{"compound": "Be8 Bi1 Pb1 Si8 Zr9", "space_group": "No. 164", "method": "r²SCAN", "ρ_calc [g/cm^3]": 5.80, "decomposition energy ΔEd (compound minus competing phases) [meV atom⁻¹]": 27, "atomisation energy per atom [eV/atom]": 5.30, "density of states at the Fermi level [per eV per atom]": 0.24}
{"compound": "arsenic triselenide", "space_group": "No. 14", "method": "r2SCAN+D4", "ρ_calc [g/cm^3]": 4.49, "decomposition energy ΔEd (compound minus competing phases) [meV atom⁻¹]": 24, "experimental value": "As2Se3 (amorphous, glass): density = 4.64 g/cm³"}
{"compound": "Ag1 Al1 Se4 Zn2", "space_group": "No. 121", "method": "r²SCAN", "ρ_calc [g/cm^3]": 5.10, "decomposition energy ΔEd (compound minus competing phases) [meV atom⁻¹]": 10, "atomisation energy per atom [eV/atom]": 3.22}
{"compound": "CeThO4", "space_group": "P-3m1", "method": "r2SCAN+rVV10", "ρ_calc [g/cm^3]": 8.67, "atomisation energy per atom [eV/atom]": 7.62}
{"compound": "Hf13 Li5 N16", "space_group": "No. 10", "method": "r²SCAN", "ρ_calc [g/cm^3]": 11.44, "decomposition energy ΔEd (compound minus competing phases) [meV atom⁻¹]": 13, "atomisation energy per atom [eV/atom]": 6.65, "density of states at the Fermi level [per eV per atom]": 0.09}
{"compound": "Ba2 La2 Sb3", "space_group": "No. 199", "method": "r2SCAN+rVV10", "ρ_calc [g/cm^3]": 6.06, "decomposition energy ΔEd (compound minus competing phases) [meV atom⁻¹]": 50, "atomisation energy per atom [eV/atom]": 4.37, "density of states at the Fermi level [per eV per atom]": 0.50}
{"compound": "Ba1 Hf1 Sb2", "space_group": "No. 166", "method": "r2SCAN+rVV10", "ρ_calc [g/cm^3]": 7.30, "decomposition energy ΔEd (compound minus competing phases) [meV atom⁻¹]": 8, "atomisation energy per atom [eV/atom]": 4.55, "density of states at the Fermi level [per eV per atom]": 0.17}
{"compound": "Ba2 Na6 Sr1 Te6", "space_group": "No. 148", "method": "r2SCAN+rVV10", "ρ_calc [g/cm^3]": 3.97, "decomposition energy ΔEd (compound minus competing phases) [meV atom⁻¹]": 12, "atomisation energy per atom [eV/atom]": 3.37}
{"compound": "As4 Ba2 Si1", "space_group": "No. 122", "method": "r2SCAN+rVV10", "ρ_calc [g/cm^3]": 5.00, "atomisation energy per atom [eV/atom]": 3.99}
{"compound": "Au1 K2 O4 Ta1", "space_group": "No. 123", "method": "r²SCAN", "ρ_calc [g/cm^3]": 6.83, "decomposition energy ΔEd (compound minus competing phases) [meV atom⁻¹]": 7, "atomisation energy per atom [eV/atom]": 5.24}
{"compound": "Bi1 Na1 Se2", "space_group": "No. 166", "method": "r2SCAN+rVV10", "ρ_calc [g/cm^3]": 6.13, "decomposition energy ΔEd (compound minus competing phases) [meV atom⁻¹]": -77, "atomisation energy per atom [eV/atom]": 3.13, "experimental value": "Bi1 Na1 Se2 (NaCl type, disordered cations, Fm-3m): density = 6.4 g/cm³ (powder, pycnometer)"}
{"compound": "CeNi3", "space_group": "Pmma", "method": "r2SCAN+rVV10", "ρ_calc [g/cm^3]": 9.13, "decomposition energy ΔEd (compound minus competing phases) [meV atom⁻¹]": 48, "atomisation energy per atom [eV/atom]": 5.05, "density of states at the Fermi level [per eV per atom]": 0.79}